Computed values

[MS0] Ta4Mo5 (space group I4/mmm), (110) surface, 6.8 Å film: electron work function = 4.68 eV
[DFT (r2SCAN)] Pt2B (space group P63/mmc), Cl substituting for B, 1 in 8: unit-cell parameter a = 3.031 Å, unit-cell edge length c = 10.12 Å, mean dopant–neighbour distance over the 6 closest atoms = 2.408 Å, relative change in volume per atom = 4.986 %
[DFT (r2SCAN)] monoclinic ordered Zn1.5Hg0.5V2O7 (space group C2): lowest photon energy hν with α ≥ 10 μm⁻¹ = 2.863 eV, reflectance R at λ = 589 nm = 18.76 %, RI at 589 nm = 2.528, imaginary refractive index (589 nm) = 0.000, RI at 193 nm = 1.877, imaginary refractive index (193 nm) = 1.400
[hybrid DFT (HSE06)] tetragonal MgHf2Ir3(101) surface (space group P4/mmm), 6.0 Å film (remark: doubtful: it includes the strain energy of another functional's geometry): surface energy per unit area = 2.38 J/m2
[hybrid DFT (HSE06)] monoclinic Cd3Zn3Te3SSe2 (space group Cm): average distance from S to its 4 nearest neighbors = 2.476 Å, average distance from Te to its 4 nearest neighbors = 2.728 Å
[DFT (LDA)] PuIr3B2 (space group P6/mmm): electronic DOS in a window of about ±0.4 eV centered on the Fermi energy = 1.082 states/eV per atom, spin polarization near the Fermi level = 78.65 %, largest on-site spin moment = 4.774 μ_B
[r2SCAN+rVV10] Y2CoMnO6 (space group P21/c), (010) surface, 11.1 Å film: largest on-site spin moment = 2.731 μ_B
[r2SCAN+D3(BJ)] monoclinic BaSi2TeO8 (space group C2/m), substitutional Al impurity at the Si site, 1 in 6: calculated E_gap (HOMO-LUMO) = 0.960 eV
[hybrid DFT (HSE06)] tetragonal Ti2PtGe2 (space group P4/mbm): Debye temperature from elastic constants = 392.1 K
[PBEsol+D3] monoclinic ordered Mg0.25Cd0.75S0.75Te0.25 (space group Cm), substitutional Bi impurity at the Te site (next to 3 Cd and 1 Mg), 1 in 4 (remark: doubtful): net spin magnetization integrated over the cell = 0.294 μ_B, largest on-site spin moment = 0.135 μ_B
[DFT (PBEsol)] tetragonal BaAu3Ge(100) surface (space group I4mm), 11.9 Å film: electron work function = 3.82 eV
[DFT (LDA)] trigonal Ca2CdI6 (space group P-31m), 2D sheet, 4 layers (remark: doubtful: the result may owe much to the strain of another method's geometry): calculated bandgap energy = 2.39 eV
[DFT (r2SCAN)] hexagonal Hf4GeC2Bi (space group P-6m2), neutral interstitial N atom, 32-atom cell, from the pure elements (remark: doubtful): formation energy E_f = -0.72 eV
[r2SCAN-L] Nb2TiSe6, substitutional As impurity at the Se site (next to 1 Nb and 2 Ti) in a sheet, 1 in 18: electron work function = 5.03 eV
[DFT (PBEsol)] tetragonal HfNbMn2(110) surface (space group P4/mmm), 4.3 Å film: average distance from each atom to its closest neighbor = 2.462 Å, slab thickness between the outermost nuclei = 2.408 Å, shortest interatomic distance = 2.418 Å
[DFT (r2SCAN)] monoclinic CaCoAsO4F (space group C2/c), neutral Ca antisite on the Co site, 32-atom cell: net spin magnetization integrated over the cell = 9 μ_B, largest on-site spin moment = 2.636 μ_B